compound	case	theory	remark	energy of the crystal that it was cut from relative to the bulk wurtzite (P63mc) phase [meV per cation]
a free-standing (110) film of 7 cation layers cut from rock salt (Fm-3m) GaN	bare	PBEsol on r2SCAN+rVV10 geometries	not checked against measurements	873.2
free-standing rs-ZnO(110) (bulk space group Fm-3m, thickness of 7 cation layers)	bare surfaces	LDA on r2SCAN+rVV10 geometries	not checked against measurements	216.6
free-standing (100) film of 2 cation layers cut from body-centred tetragonal (P42/mnm) AlN	bare slab, Miller indices for a 5.3 × 5.3 × 3.1 Å cell	PBEsol on r2SCAN+rVV10 geometries	not checked against measurements	76.8